DFT results

tetragonal spinel LiZnNbO4 in P4322 by r²SCAN → bulk modulus K 125 GPa
Sc4TeS2 in R-3m, rhombohedral by r²SCAN → bulk modulus K 80 GPa